Formula & Symmetry & System & Functional & Work function [eV] \\
\hline
AuPd8(100) surface & I4/mmm, No. 139 & 12.4 Å film & DFT-PBEsol & 4.93 \\